The selenium–vacancy pair (Se_Si–V_Si) in diamond cubic Si (charge 0, spin 1, about C3v symmetry, nucleus: Si with 4 Si at 2.35 to 2.37 Å, 2.37 Å from the atom with the most spin, mean of 6 alike) was studied in PBEsol on HSE06 geometries (remark: the ground state is unsure), where its net unpaired spin inside the atomic Voronoi polyhedron equals 0.048 electrons.